Calculations on Ca₅Ga₂Bi (#140) with DFT-r2SCAN yield a net μ_spin (SOC) of 1.81 μB per formula unit.

With r²SCAN+rVV10, we obtain for InHf₄Te₈ (#166) a n(In 5s) per atom summed over filled states of 1.7, an occupied In 5s band centre relative to EF of -4.21 eV, a n(In 5p) per atom summed over filled states of 1.3, a n(Hf 5d) per atom summed over filled states of 2.9, a n(Te 5s) per atom summed over filled states of 1.7 and an occupied Te 5s band centre relative to EF of -11.71 eV.